Calculated properties

| Compound | System | Functional | Elastic strain energy [meV/atom] | Mean normal membrane stress (tension positive) [N/m] |
|---|---|---|---|---|
| WMoS2Te2 | two-dimensional crystal, +1.2% biaxial strain in its plane | r2SCAN | 3.545 | 1.506 |